crystal, symmetry, case, method, remark, result
reaction of [Cd(H₂O)₇]²⁺ with HO₂⁻ in water to give [Cd(HO₂)(H₂O)₅]⁺ and 2 H₂O, -, "ligand, in any protonation state: peroxide", DLPNO-CCSD(T)/CBS//B3LYP-D4 plus ωB97M-V/SMD solvation with no outer waters, the same calculation in ωB97M-V/SMD missed its lab check; the method's mean absolute error on like measurements is 9.5 log units; a structure keeps a stray imaginary mode, log10 K_assoc at T = 25 °C 11.4
the aqueous half-reaction [RuF2(OH)3(H2O)]⁻ + e⁻ ⇌ [RuF2(OH)3(H2O)]²⁻, -, -, ωB97M-V/C-PCM//B3LYP-D4 with no outer waters and a literature proton hydration energy, the same calculation in ωB97M-V/SMD missed its lab check, standard electrode potential relative to the standard hydrogen electrode (SHE) -0.39 V
gas-phase reaction Y(allyl)3 → Y(allyl)2 + allyl, -, -, ωB97M-V//PBE0-D3(BJ), not checked against measurements, bond dissociation enthalpy at 298 K 315.0 kJ/mol; Gibbs free energy of reaction at 298 K and 1 bar 258 kJ/mol; Gibbs free energy of reaction at 500 K and 1 bar 217 kJ/mol; Gibbs free energy of reaction at 700 K and 1 bar 178 kJ/mol
c-elemental silicon, -, "As_Si-Pt_Si, charge -1, spin 1, about C3v symmetry, nucleus: Pt with 3 Si at 2.31 Å and 1 As at 2.42 Å, part of the defect and with the most spin", PBEsol on HSE06 geometries, "transition-metal guests' couplings missed their lab check; the ground state is unsure; sensitive to the k-mesh; much of the isotropic part may be the PAW potential's error; the orbital term is left out, and may be large", ¹⁹⁵Pt isotropic hyperfine constant -71.7 MHz
CoSi2, Fm-3m, Si vacancy, r2SCAN + dilute-defect thermodynamics, this method missed its lab check on diffusion in compounds, "E_f^eff (300 °C, stoichiometric) 2.41 eV; apparent defect formation energy at 300 °C, 0.2 at.% excess Co 2.09 eV; apparent defect formation energy at 300 °C, 0.2 at.% excess Si 2.60 eV"
N on O's site in amorphous In-Ga-Zn oxide (In:Ga:Zn = 1:3:2), -, "at an O site originally bonded to Ga at 1.87 Å, In at 2.07 Å, In at 2.07 Å, Fermi level at the conduction band minimum, against ½N2 and ½O2", r2SCAN, "a learned potential made the glass; not checked against measurements, and a related check on crystals missed; one site in one model; the holes would rather be in the valence band", formation energy in charge state +1 6.27 eV
Ga₂O₃ (amorphous), -, "Ga atom (bonded to 5 O; 3.36 Å from the defect) at interstitial H (charge -1; as H on metal; nearest metals Ga at 1.5 Å, Ga at 2.7 Å, Ga at 2.9 Å, Ga at 3.1 Å and Ga at 3.4 Å)", HSE06 on r2SCAN geometries, such values missed their lab check; a learned potential made the glass; usually not the lowest form at this charge, C_Q(⁷¹Ga) -11.1 MHz
SiCH₃* + H* → CH₄* + Si* on Co(0001), -, -, harmonic transition-state theory on rev-vdW-DF2, this method missed its lab check on barriers, base-10 logarithm of the per-site forward rate constant in s⁻¹ at 200 °C and unit coverages -9.9; base-10 logarithm of the per-site forward rate constant in s⁻¹ at 300 °C and unit coverages -5.9; base-10 logarithm of the per-site forward rate constant in s⁻¹ at 400 °C and unit coverages -3.0; log10 of the backward rate constant in site⁻¹ s⁻¹ at 300 °C and unit coverages -1.0